Computed values

| Compound | Space group | System | Functional | Remark | Energy of formation [eV per atom] | lab value |
|---|---|---|---|---|---|---|
| SrPbGeO4 | P212121 | - | PBEsol+D3(BJ) | doubtful: it includes the strain energy of another functional's geometry | -2.06 | - |
| YScNb2O8 | P2 | - | GGA-PBEsol | - | -3.22 | - |
| BiSbTe3 | R3m | two-dimensional crystal, 1 layer | PBE+D3(BJ) | - | -0.08 | - |
| Ba2SO5 | C2/m | - | PW91 | - | -2.30 | - |
| PtCuAl | Ima2 | - | RPBE | doubtful: it includes the strain energy of another functional's geometry | -0.44 | - |
| Ta3Nb4VC8 | Cm | - | r²SCAN | - | -0.25 | - |
| Ga2Al4PAs5 | P3m1 | - | GGA-PBEsol | - | -0.41 | - |
| Al2AsPO8 | I-4 | - | GGA-PBE | - | -2.27 | - |
| Cd2Zn4Se3Te3 | P3m1 | - | GGA-PBEsol | - | -0.48 | - |
| Zr3HfCr2N6 | P-62m | - | MACE-MPA-0 (machine-learned potential) | - | -1.16 | - |
| cubic tin telluride | - | - | DFT-LDA | doubtful: it includes the strain energy of another functional's geometry | -0.24 | formation enthalpy = -60.7 kJ/mol (298 K) |
| TaSiC2 | P3m1 | - | r²SCAN | doubtful: it includes the strain energy of another functional's geometry | -0.11 | - |